Task: estimate the DFT (r2SCAN) result for pyrochlore-type scandium disilicate.
Answer: crystallographic density Dx 4.28 g/cm^3, ΔE vs. competing phases 68 meV/atom and cohesive energy 6.76 eV atom⁻¹
In the lab, it shows a density of 4.28 g/cm³ (pyrochlore).

Task: estimate the DFT (r2SCAN) result for Ta4AlC3 [P63/mmc].
Answer: crystallographic density Dx 12.78 g/cm^3, ΔE vs. competing phases 4 meV/atom, cohesive energy 7.94 eV atom⁻¹ and DOS at the Fermi level 0.35 per eV per atom
As measured, it has a density of 12.92 g/cm³ (α, theoretical density from lattice parameters).

Q: What does DFT (r2SCAN) give for yttrium gallium sulfide (Y3GaS6) [Cmc2_1]?
A: The crystallographic density Dx is 3.83 g/cm^3, the ΔE vs. competing phases is -8 meV/atom and the cohesive energy is 5.31 eV atom⁻¹.

Task: estimate the r²SCAN+U result for Fe2P2O7 [P21/c].
Answer: crystallographic density Dx 3.89 g/cm^3 and ΔE vs. competing phases -19 meV/atom

Q: What does DFT (r2SCAN) give for thorium nickel phosphide (Th2NiP2) [P6_3/mmc]?
A: The crystallographic density Dx is 9.30 g/cm^3, the ΔE vs. competing phases is -12 meV/atom, the cohesive energy is 6.15 eV atom⁻¹ and the DOS at the Fermi level is 0.26 per eV per atom.

Task: estimate the DFT (r2SCAN) result for Zr2MoIn [P4/mmm].
Answer: crystallographic density Dx 7.98 g/cm^3, ΔE vs. competing phases 9 meV/atom, cohesive energy 5.13 eV atom⁻¹ and DOS at the Fermi level 0.55 per eV per atom

Task: estimate the DFT (r2SCAN) result for intermetallic NdNiSn [Pnma].
Answer: crystallographic density Dx 8.21 g/cm^3, ΔE vs. competing phases -11 meV/atom and DOS at the Fermi level 0.78 per eV per atom

Q: What does DFT (r2SCAN) give for strontium aluminum selenide (SrAl2Se4) [C2/c]?
A: The crystallographic density Dx is 3.89 g/cm^3, the ΔE vs. competing phases is 109 meV/atom and the cohesive energy is 4.10 eV atom⁻¹.

Task: estimate the DFT (r2SCAN) result for CaMn6Sn6 [P6/mmm].
Answer: crystallographic density Dx 7.02 g/cm^3, ΔE vs. competing phases 10 meV/atom, cohesive energy 3.32 eV atom⁻¹ and DOS at the Fermi level 0.42 per eV per atom

Task: estimate the DFT (r2SCAN) result for intermetallic Mn2Fe3Al3 [Cm].
Answer: crystallographic density Dx 5.71 g/cm^3, ΔE vs. competing phases 59 meV/atom, cohesive energy 4.10 eV atom⁻¹ and DOS at the Fermi level 0.49 per eV per atom

Task: estimate the DFT (r2SCAN) result for magnesium platinum oxide (MgPt3O6) [Cmmm].
Answer: crystallographic density Dx 10.46 g/cm^3, ΔE vs. competing phases -42 meV/atom and cohesive energy 4.71 eV atom⁻¹

Q: What does r²SCAN+rVV10 give for InSiS3 [I4/m]?
A: The crystallographic density Dx is 3.03 g/cm^3, the ΔE vs. competing phases is 86 meV/atom and the cohesive energy is 3.99 eV atom⁻¹.

Q: What does r²SCAN+rVV10 give for rock-salt BaTe [Fm-3m]?
A: The crystallographic density Dx is 5.10 g/cm^3 and the cohesive energy is 4.48 eV atom⁻¹.
In the lab, BaTe (Fm-3m) shows a density of 5.13 g/cm³ (298 K) and a cohesive energy of 3.66 eV per atom (heats of formation).

Task: estimate the DFT (r2SCAN) result for yttrium gallium sulfide (Y4GaS2) [Cmcm].
Answer: crystallographic density Dx 4.82 g/cm^3, ΔE vs. competing phases 2 meV/atom, cohesive energy 5.15 eV atom⁻¹ and DOS at the Fermi level 0.59 per eV per atom

Q: What does r²SCAN+rVV10 give for white phosphorus [P-1]?
A: The crystallographic density Dx is 1.97 g/cm^3, the ΔE vs. competing phases is 173 meV/atom and the cohesive energy is 3.38 eV atom⁻¹.
Experimentally, it has a density of 1.88 g/cm³ (β white, low-temperature phase, actual measurement temperature unclear). Experimentally, P (phase not stated) has a cohesive energy of 331 kJ/mol (atomization enthalpy at 0 K).

Q: What does vdW-DF-cx give for neodymium ruthenium bromide (NdRuBr) [C2/m]?
A: The crystallographic density Dx is 6.56 g/cm^3, the ΔE vs. competing phases is 46 meV/atom and the DOS at the Fermi level is 0.54 per eV per atom.

Task: estimate the DFT (r2SCAN) result for intermetallic YZrGa [I4/mmm].
Answer: crystallographic density Dx 5.82 g/cm^3, ΔE vs. competing phases 16 meV/atom, cohesive energy 4.74 eV atom⁻¹ and DOS at the Fermi level 0.81 per eV per atom

Task: estimate the r²SCAN+U result for copper vanadium oxide (CuV5O12) [C2].
Answer: crystallographic density Dx 3.56 g/cm^3 and ΔE vs. competing phases 23 meV/atom

Q: What does r²SCAN+rVV10 give for rock-salt lead telluride?
A: The crystallographic density Dx is 8.13 g/cm^3, the ΔE vs. competing phases is -282 meV/atom and the cohesive energy is 3.29 eV atom⁻¹.
As measured, PbTe (Fm-3m) has a density of 8.16 g/cm³ (300 K) and a cohesive energy of 465 kJ/mol (heats of formation).

Q: What does r²SCAN+rVV10 give for rubidium magnesium sulfide (Rb2Mg2S3) [C2/m]?
A: The crystallographic density Dx is 2.76 g/cm^3, the ΔE vs. competing phases is 12 meV/atom and the cohesive energy is 3.64 eV atom⁻¹.

Task: estimate the DFT (r2SCAN) result for SrY2F8 [C2/m].
Answer: crystallographic density Dx 4.93 g/cm^3, ΔE vs. competing phases 33 meV/atom and cohesive energy 5.95 eV atom⁻¹

Task: estimate the DFT (r2SCAN) result for hexagonal lithium zinc antimonide [P6_3mc].
Answer: crystallographic density Dx 5.31 g/cm^3, ΔE vs. competing phases -45 meV/atom and cohesive energy 2.32 eV atom⁻¹
In experiments on LiZnSb (P63mc), the density is 5.222 g/cm³ (GaGeLi type).

Q: What does r²SCAN+rVV10 give for B3 calcium telluride?
A: The crystallographic density Dx is 3.19 g/cm^3 and the cohesive energy is 3.96 eV atom⁻¹.
When CaTe (B1, Fm-3m) is measured, the density is 4.33 g/cm³. When CaTe (Fm-3m) is measured, the cohesive energy is 662 kJ/mol, or 3.43 eV per atom (heats of formation).

Q: What does r²SCAN+rVV10 give for silver zirconium telluride (Ag3ZrTe4) [P-43m]?
A: The crystallographic density Dx is 6.07 g/cm^3, the ΔE vs. competing phases is 95 meV/atom, the cohesive energy is 3.54 eV atom⁻¹ and the DOS at the Fermi level is 1.00 per eV per atom.

Q: What does optB86b-vdW give for In2GeSe4 [C2/c]?
A: The crystallographic density Dx is 5.86 g/cm^3 and the ΔE vs. competing phases is 12 meV/atom.

Q: What does DFT (r2SCAN) give for manganese tin antimonide (Mn4SnSb3) [P-6m2]?
A: The crystallographic density Dx is 6.82 g/cm^3, the ΔE vs. competing phases is 8 meV/atom, the cohesive energy is 3.16 eV atom⁻¹ and the DOS at the Fermi level is 0.39 per eV per atom.

Q: What does DFT (r2SCAN) give for LiTaO2 [P63/mmc]?
A: The crystallographic density Dx is 9.63 g/cm^3, the ΔE vs. competing phases is -28 meV/atom and the cohesive energy is 6.39 eV atom⁻¹.

Task: estimate the DFT (r2SCAN) result for intermetallic MnCo5Zn4 [P4/mmm].
Answer: crystallographic density Dx 8.45 g/cm^3, ΔE vs. competing phases 116 meV/atom, cohesive energy 3.25 eV atom⁻¹ and DOS at the Fermi level 0.54 per eV per atom

Task: estimate the DFT (r2SCAN) result for Nd2Pt2O7 [Fd-3m].
Answer: crystallographic density Dx 9.26 g/cm^3 and ΔE vs. competing phases -75 meV/atom

Task: estimate the DFT (r2SCAN) result for manganese nickel germanide (MnNi3Ge2) [P6_3/mmc].
Answer: crystallographic density Dx 8.41 g/cm^3, ΔE vs. competing phases 29 meV/atom, cohesive energy 4.43 eV atom⁻¹ and DOS at the Fermi level 0.56 per eV per atom

Task: estimate the DFT (r2SCAN) result for Li3BO3 [P21/c].
Answer: crystallographic density Dx 2.20 g/cm^3, ΔE vs. competing phases -76 meV/atom and cohesive energy 5.20 eV atom⁻¹

Q: What does DFT (r2SCAN) give for CuGa3P2Se2 [C2]?
A: The crystallographic density Dx is 4.86 g/cm^3, the ΔE vs. competing phases is 19 meV/atom and the cohesive energy is 3.56 eV atom⁻¹.